Q: What does r²SCAN+rVV10 give for PdTeIBr (P-1)?
A: The principal EFG component Vzz at the Br site is 46.2 ×10²¹ V/m², the EFG asymmetry parameter η at the Br site is 0.19, the size of the Br NMR quadrupolar coupling CQ is 345 MHz and the highest ν_NQR(Br) is 173 MHz.

Task: estimate the r2SCAN meta-GGA result for CuNiY2 (P2_1/m).
Answer: principal EFG component Vzz at the Ni site -3.70 ×10²¹ V/m², EFG asymmetry parameter η at the Ni site 0.30, size of the Ni NMR quadrupolar coupling CQ 14.5 MHz, highest ν_NQR(Ni) 7.35 MHz, principal EFG component Vzz at the Cu site -4.92 ×10²¹ V/m² and EFG asymmetry parameter η at the Cu site 0.30

Task: estimate the r2SCAN meta-GGA result for Ba2NF (Fd-3m).
Answer: principal EFG component Vzz at the Ba site 5.58 ×10²¹ V/m², EFG asymmetry parameter η at the Ba site 0.00, size of the Ba NMR quadrupolar coupling CQ 31.8 MHz, highest ν_NQR(Ba) 15.9 MHz, principal EFG component Vzz at the N site -0.25 ×10²¹ V/m² and EFG asymmetry parameter η at the N site 0.00

Q: What does r2SCAN meta-GGA give for Rh2Mg2Si (P4/mbm)?
A: The principal EFG component Vzz at the Mg site is 1.86 ×10²¹ V/m², the EFG asymmetry parameter η at the Mg site is 0.66, the size of the Mg NMR quadrupolar coupling CQ is 8.96 MHz, the highest ν_NQR(Mg) is 2.51 MHz, the principal EFG component Vzz at the Rh site is 3.82 ×10²¹ V/m² and the EFG asymmetry parameter η at the Rh site is 0.36.